Calculated properties

formula  case  method  remark  result
bare Ru(0001)  reaction SiH3(NiPr2) → SiH2(NiPr2)* + H* (SiH3(NiPr2) = (diisopropylamino)silane) at a full inhibitor layer of butanethiol (bound by BuSH → C4H9S* + ½ H2; 5.7 per nm²), less one molecule per cell,, 1.57 nm² cell, gas at 10 Pa  transition-state theory on r2SCAN+rVV10  not checked against measurements; from a constrained structure, not a true saddle; the top may be a constrained point on the way into the layer; with estimated vibrations  activation energy for reaction out of the adsorbed state from the Arrhenius equation at 250 °C 0.98 eV; log10 A (s⁻¹), reaction from the adsorbed state, 250 °C 12.1; log k (base 10, k in s⁻¹) for the surface reaction from the adsorbed state at 250 °C 2.7; log10 of the reaction probability per impingement at T = 250 °C -10.9
OH-terminated amorphous Al2O3 (7.2 OH nm⁻²)  reaction C2H5O* + H2 → EtOH + H* at a full inhibitor layer of ethanol (bound by EtOH + OH* → C2H5O* + H2O; 5.4 per nm²), 1.11 nm² periodic slab, gas held at 10 Pa  transition-state theory on rev-vdW-DF2//r2SCAN+rVV10  r2SCAN+rVV10 missed its lab check on layers' densities and losses; one patch of a glass that a learned potential made; the reference surface relaxed to a lower form; the slab has a lower form  activation energy for reaction out of the adsorbed state from the Arrhenius equation at 250 °C 1.40 eV; log k (base 10, k in s⁻¹) for the surface reaction from the adsorbed state at 250 °C -2.1; common logarithm of the rate coefficient for the reverse process (per second) at 250 °C 12.6; Arrhenius-form activation energy for release of the gaseous product from the surface at 250 °C 0.58 eV; log10 of the desorption rate constant of the gaseous product in s⁻¹ at 250 °C 12.5; log10 of the reaction probability per impingement at T = 250 °C -16.9